Calculated properties

monoclinic TiS3(10-1) on top of rutile-type CoF2(110) / r²SCAN+rVV10 with HSE06 band edges / valence-band edge of TiS3 above that of CoF2: 2.39 eV / conduction-band edge of TiS3 above that of CoF2: -1.49 eV
R-3m LiRhO2(0001) on I41/amd TaBO4(100) / r²SCAN+rVV10 with HSE06 band edges / valence-band edge of LiRhO2 above that of TaBO4: 3.63 eV / conduction-band edge of LiRhO2 above that of TaBO4: 1.72 eV
monoclinic Ag2SiS3(001) on top of cubic BaSnO3(100) / r²SCAN+rVV10 with HSE06 band edges / valence-band edge of Ag2SiS3 above that of BaSnO3: 1.36 eV / conduction-band edge of Ag2SiS3 above that of BaSnO3: 1.28 eV
tetragonal PrOBr(001) on top of hexagonal WSe2(0001) / r²SCAN+rVV10 with HSE06 band edges (remark: 4f levels left out) / valence-band edge of PrOBr above that of WSe2: -2.68 eV / conduction-band edge of PrOBr above that of WSe2: 1.28 eV
cubic AlAs(110) on top of triclinic Ca2V2O7(001) / r²SCAN+rVV10 with HSE06 band edges / valence-band edge of AlAs above that of Ca2V2O7: 3.51 eV / conduction-band edge of AlAs above that of Ca2V2O7: 0.976 eV
orthorhombic AgCuS(100) on top of wurtzite-kesterite Ag2ZnSiS4(010) / r²SCAN+rVV10 with HSE06 band edges / valence-band edge of AgCuS above that of Ag2ZnSiS4: 1.25 eV / conduction-band edge of AgCuS above that of Ag2ZnSiS4: -0.605 eV
P42/mnm MgF2(110) on F-43m TmNiSb(110), fit 2 / r²SCAN+rVV10 with HSE06 band edges (remark: 4f levels left out) / valence-band edge of MgF2 above that of TmNiSb: -7.45 eV / conduction-band edge of MgF2 above that of TmNiSb: 1.80 eV
R-3c NaNO3(10-11) on Pm-3m Sr3BiN(110) / r²SCAN+rVV10 with HSE06 band edges / valence-band edge of NaNO3 above that of Sr3BiN: -4.68 eV / conduction-band edge of NaNO3 above that of Sr3BiN: -0.279 eV
B1 LiH(100) on top of cubic InSb(100) / r²SCAN+rVV10 with HSE06 band edges / valence-band edge of LiH above that of InSb: -1.92 eV / conduction-band edge of LiH above that of InSb: 1.95 eV
rhombohedral KYS2(10-11) on top of cubic Si(100) / r²SCAN+rVV10 with HSE06 band edges / valence-band edge of KYS2 above that of Si: -1.84 eV / conduction-band edge of KYS2 above that of Si: 0.291 eV
trigonal PtS2(0001) on top of hexagonal ZnO(10-10) / r²SCAN+rVV10 with HSE06 band edges / valence-band edge of PtS2 above that of ZnO: 0.572 eV / conduction-band edge of PtS2 above that of ZnO: -0.750 eV
SiO2(001) (I-42d) on top of trigonal Pr2O2S(0001) / r²SCAN+rVV10 with HSE06 band edges (remark: 4f levels left out) / valence-band edge of SiO2 above that of Pr2O2S: -3.14 eV / conduction-band edge of SiO2 above that of Pr2O2S: 0.807 eV
chalcopyrite AgAlTe2(101) on top of tetragonal SnO2(110) / r²SCAN+rVV10 with HSE06 band edges / valence-band edge of AgAlTe2 above that of SnO2: 3.28 eV / conduction-band edge of AgAlTe2 above that of SnO2: 2.39 eV
triclinic Te3SeO8(001) on top of trigonal HfS2(0001) / r²SCAN+rVV10 with HSE06 band edges / valence-band edge of Te3SeO8 above that of HfS2: -0.0160 eV / conduction-band edge of Te3SeO8 above that of HfS2: 2.05 eV
Fm-3m Rb2TeCl6(111) on P63mc CdSe(10-10) / r²SCAN+rVV10 with HSE06 band edges / valence-band edge of Rb2TeCl6 above that of CdSe: -1.38 eV / conduction-band edge of Rb2TeCl6 above that of CdSe: 0.241 eV
F-43m CdS(110) on Pm-3m BaSnO3(110), fit 3 / r²SCAN+rVV10 with HSE06 band edges / valence-band edge of CdS above that of BaSnO3: 1.23 eV / conduction-band edge of CdS above that of BaSnO3: 0.751 eV
trigonal MgI2(0001) on top of trigonal SrMg2N2(0001) / r²SCAN+rVV10 with HSE06 band edges / valence-band edge of MgI2 above that of SrMg2N2: -3.05 eV / conduction-band edge of MgI2 above that of SrMg2N2: -1.85 eV
C2/m MgV2O6(001) on F-43m InP(110) / r²SCAN+rVV10 with HSE06 band edges / valence-band edge of MgV2O6 above that of InP: -2.05 eV / conduction-band edge of MgV2O6 above that of InP: 0.547 eV
3R-CuCrO2(01-12) on top of tetragonal ZnSiAs2(101) / r²SCAN+rVV10 with HSE06 band edges / valence-band edge of CuCrO2 above that of ZnSiAs2: -1.20 eV / conduction-band edge of CuCrO2 above that of ZnSiAs2: 0.362 eV
orthorhombic LaScO3(100) on top of tetragonal BaTiO3(110) / r²SCAN+rVV10 with HSE06 band edges / valence-band edge of LaScO3 above that of BaTiO3: -0.199 eV / conduction-band edge of LaScO3 above that of BaTiO3: 2.36 eV
R-3m RbSmS2(0001) on P-3m1 Mg3Nb6O11(10-10) / r²SCAN+rVV10 with HSE06 band edges (remark: 4f levels left out) / valence-band edge of RbSmS2 above that of Mg3Nb6O11: 0.508 eV / conduction-band edge of RbSmS2 above that of Mg3Nb6O11: 2.42 eV
orthorhombic MgSiN2(010) on top of anosovite-type Ta3N5(110) / r²SCAN+rVV10 with HSE06 band edges / valence-band edge of MgSiN2 above that of Ta3N5: -0.622 eV / conduction-band edge of MgSiN2 above that of Ta3N5: 2.73 eV
cubic BaO(100) on top of high-temperature BaSiO3(001) / r²SCAN+rVV10 with HSE06 band edges / valence-band edge of BaO above that of BaSiO3: 1.64 eV / conduction-band edge of BaO above that of BaSiO3: -1.59 eV
rhombohedral Bi2Se3(0001) on top of cubic MgTe2(100) / r²SCAN+rVV10 with HSE06 band edges / valence-band edge of Bi2Se3 above that of MgTe2: -0.278 eV / conduction-band edge of Bi2Se3 above that of MgTe2: -1.80 eV